Computed values

compound  functional  largest interstitial void radius, measured to the nearest nucleus [angstrom]
fcc Al Σ29(423)/[11-2] symmetric tilt boundary  r²SCAN  2.31